First-principles data

crystal; space group; functional; plasma energy ħω_p [eV]; rms band velocity at the Fermi level [×10⁵ m/s]; product of electrical resistivity ρ and carrier mean free path λ [×10⁻¹⁶ Ω m²]; lowest Drude plasma frequency [eV]; largest principal plasma frequency [eV]; resistivity–mean free path product along the best axis [×10⁻¹⁶ Ω m²]
Fe14ZnGa; Cmmm; r²SCAN; 5.09; 4.94; 11.5; 4.85; 5.54; 8.72
rhombohedral Ce₃Nd₅N₈; #166; r²SCAN; 2.15; 2.73; 35.2; 1.98; 2.23; 32.6